Ge (germanium), phosphorus on a lattice site adjacent to phosphorus on a lattice site (P_Ge–P_Ge), total magnetic moment 1 μB for q = +1 and 0 μB for q = 0 by HISS + one-dimensional multiphonon theory with HSE06 coupling (remark: the pair isn't bound at some charges; other routes probably dominate; depends on where the coupling is taken; such values missed their lab check badly, and real capture can be far faster) -> direct multiphonon capture cross-section at 300 K (hole capture at charge 0) 1.6e-22 cm²
β-Si3N4(0001) with 6.0 NH2 and 6.0 NH per nm², band of the free N-H stretch of hydrogen-bonded NH2 bonded to Si (one mode per cell) at the reacting site after the step N-HfCl2(NH2)* + NH3 → N-HfCl(NH2)2* + HCl (earlier: HfCl4 binds at N-H and loses Cl as HCl, then NH3 replaces the grafted group's Cl with NH2, releasing HCl), 1.5 nm² cell by r²SCAN+rVV10 (remark: such values missed their lab check in r2SCAN+rVV10; the product may have lower forms) -> harmonic wavenumber 3549 cm-1, harmonic wavenumber with D in place of H 2601 cm-1
SiMe3(NHSiMe3) adsorbed on chlorinated monoclinic HfO2(-111), with 2.3 terminal Cl and 6.9 bridging Cl per nm², intact molecule, surface coverage 0.76 nm^-2 by r²SCAN+rVV10 (remark: not checked against measurements) -> adsorption energy (negative if bound) -0.57 eV
Mo(OH)Cl4 + H2O → Mo(OH)2Cl3 + HCl protolysis transition state in the gas phase, reaction path with 2S+1 = 2 by ωB97X-D3(BJ) -> magnitude of the imaginary frequency 579 cm-1, total Hirshfeld charge on the first reactant's atoms 0.00 e, net spin population on the first reactant's atoms 1.00
additional Ar atom in a-TiN, in one cell, at the highest saddle of the easiest endless path, with nearby atoms N 2.36, N 2.37, Ti 2.37, Ti 2.39, Ti 2.48, N 2.55, N 2.60, Ti 2.72 Å away by r2SCAN meta-GGA (remark: a learned potential made the glass; no mode is imaginary here, as the unstable one also moves the host) -> vibrational frequency of Ar in the fixed host (lowest of three modes) 172 cm⁻¹, vibrational frequency of Ar in the fixed host (middle of three modes) 323 cm⁻¹, vibrational frequency of Ar in the fixed host (highest of three modes) 354 cm⁻¹
HfZrO4 (HZO) in Pc, silicon on the hafnium site adjacent to silicon on the hafnium site (Si_Hf–Si_Hf), polar orthorhombic phase, Hf and Zr in alternate (001) planes, charge +1, spin 1/2, about C1 symmetry, nucleus: Zr with 7 O at 2.05 to 2.66 Å, 2.66 Å from the atom with the most spin by DD-PBE0 on HSE06 geometries (remark: a lower, rearranged state exists; the isotropic part is numerically unsure by about 3 MHz; the isotropic part lacks core polarization) -> isotropic ⁹¹Zr hyperfine coupling a 2.65 MHz
diamond (carbon), carbon vacancy adjacent to boron on a lattice site (v_C–B_C), total magnetic moment 1 μB for q = 0 and 2 μB for q = -1 by r2SCAN meta-GGA (remark: this method missed its lab check) -> transition level above valence band (0/-1) 1.39 eV, transition level below conduction band (0/-1) 2.97 eV
SiH4* → SiH3* + H* on Rh(111) at an hfac precoverage of 1.3 nm⁻², 1.57 nm² cell, hfac: hexafluoroacetylacetonate by RPBE//rev-vdW-DF2 (remark: no saddle, as the path falls straight to the products; further bonds break past the saddle; the top lies below the separated reactants or products) -> energy of the proposed path's top above the separately adsorbed products 2.01 eV, energy of the proposed path's top relative to the gas-phase reactant 0.03 eV
SiH3CH3 adsorbed on the Ni/Si-terminated (111) surface of NiSi precovered with 1.3 iPr-amd per nm², 1.54 nm² cell, iPr-amd: N,N'-diisopropylacetamidinate by r²SCAN+rVV10//rev-vdW-DF2 (remark: the same calculation in rev-vdW-DF2 missed its lab check on clean surfaces; an adsorbed state may be short-lived) -> adsorption energy (negative if bound) -0.44 eV
OH-terminated amorphous InGaZnO4 (6.9 OH nm⁻²), band of the bend of OH bonded to two Zn (mixed with the twist of SiH2 bonded to two O; the higher in wavenumber of 2 such; one mode per cell) at the reacting site after the step O-H* + O-SiH2(NEt2)* → (O)2SiH2* + HNEt2 (earlier: SiH2(NEt2)2 binds at O-H and loses NEt2 as HNEt2), 1.2 nm² surface cell by rev-vdW-DF2 (remark: not checked against measurements; one small patch, and a learned potential made the glass; the product may have lower forms) -> infrared intensity (per cell, field normal to the surface) 4.4 km/mol
rutile titania in P42/mnm, iron on the titanium site (Fe_Ti), charge -1, spin 5/2, about D2h symmetry, nucleus: Fe with 6 O at 2.00 to 2.02 Å, part of the defect and with the most spin by HSE06 hybrid DFT (remark: transition-metal guests' couplings missed their lab check; the orbital term is left out, and may be large) -> isotropic ⁵⁷Fe hyperfine coupling a -20.6 MHz, axial ⁵⁷Fe hyperfine coupling b (A∥ = a + 2b) -0.08 MHz
reaction MoHCp(CO)3* → MoH(cyclo[CCHCHCHCH])(CO)3* + H* on Mo(110) precovered with 11.4 H per nm², supercell area of 1.75 nm² by harmonic transition-state theory on r²SCAN+rVV10//rev-vdW-DF2 (remark: the same calculation in rev-vdW-DF2 missed its lab check on clean surfaces' barriers; it may split as it lands; the barrier may be far too high, as the path may not begin at the reactant's lowest pose; may be too fast, as any rise to the separated fragments isn't counted) -> log10 of the forward rate constant in s⁻¹ (200 °C) -7.4, log10 of the forward rate constant in s⁻¹ (300 °C) -3.9, log10 of the forward rate constant in s⁻¹ (400 °C) -1.3
hexagonal lanthanum(III) oxide in P-3m1, strontium on the lanthanum site adjacent to aluminum on the lanthanum site (Sr_La–Al_La), charge 0, spin 1/2, about C1 symmetry, nucleus: O with 1 Al at 1.79 Å and 3 La at 2.49 to 3.24 Å, 2.74 Å from the atom with the most spin by HSE06 hybrid DFT (remark: a lower, rearranged state exists) -> net p spin on the atom (in its PAW sphere) 0.099 electrons
SiBrCl2(ads) → SiBrCl(ads) + Cl(ads) on Si-terminated Mo5Si3(110) by harmonic transition-state theory on RPBE//rev-vdW-DF2 -> log10 of the forward rate constant in s⁻¹ (200 °C) 10.9, log10 of the forward rate constant in s⁻¹ (300 °C) 11.2, log10 of the forward rate constant in s⁻¹ (400 °C) 11.5, log10 of the backward rate constant in s⁻¹ (300 °C, per site at unit coverages) 3.8
cubic BAs in F-43m, Sc on B's site, net spin 1 μB at charge +1 and 0 μB at charge 0 by HSE06 hybrid DFT (remark: it has rearranged away from the named sites; other motions may carry the capture; from an extrapolated curve; such barriers missed their lab check, and real ones can be far lower) -> Marcus capture barrier (electron capture at charge +1) 0.90 eV
the reaction SiH2Cl2* → SiHCl2* + H* on Si-terminated CoSi2(111) precovered with 0.7 iPr-dad per nm², 1.49 nm² cell, iPr-dad: 1,4-diisopropyl-1,4-diazabutadiene by r²SCAN+rVV10//rev-vdW-DF2 (remark: not checked against measurements) -> reaction energy (each species adsorbed separately) -1.47 eV